First-principles data

At the DFT-PBEsol level, CaRu3B2 [P6/mmm] shows a net spin moment of 0.00 μB/atom.
At the DFT (r2SCAN) level, MgPb2H [P4/nmm] shows a density of 8.56 g cm⁻³, an energy above the lowest-energy combination of other phases of 82 meV atom⁻¹, a cohesive energy Ec of 2.47 eV atom⁻¹ and a DOS at the Fermi level of 0.43 per eV per atom.